Simulation summary

We ran HSE06 on C24H14N2 in P21 and found that its theoretical least direct gap is 3.06 eV and its theoretical band gap with spin-orbit coupling is 2.96 eV.